Task: estimate the BEEF-vdW on rescaled rev-vdW-DF2 geometries result for a layer of atomic H on the Al-terminated Al3Ti(110) surface (10.0 H atoms/nm²) (remark: the same calculation in rev-vdW-DF2 missed its lab check on pure metals).
Answer: mean adsorption energy per H atom (H taken from gaseous ½ H2, negative if exothermic) 0.02 eV

Q: What does BEEF-vdW on rescaled rev-vdW-DF2 geometries give for a layer of atomic H on the Mo/Si-terminated tetragonal MoSi2(110) surface (9.3 H atoms/nm²) (remark: the same calculation in rev-vdW-DF2 missed its lab check on pure metals; metastable, as a structure with two adatoms bonded lies lower)?
A: The mean adsorption energy per H atom (H taken from gaseous ½ H2, negative if exothermic) is -0.13 eV.